Simulation summary

CCSD(T)//ωB97X-D3(BJ) gives the reaction GeHI₃(g) → GeHI₂(g) + I(g) (remark: not checked against measurements) a bond dissociation energy at 0 K of 2.49 eV.
CCSD(T)//PBE0-D3(BJ) gives the gas-phase reaction TiPh(OMe)3 → Ti(OMe)3 + Ph (remark: not checked against measurements) a bond dissociation enthalpy at 298 K of 290.5 kJ/mol.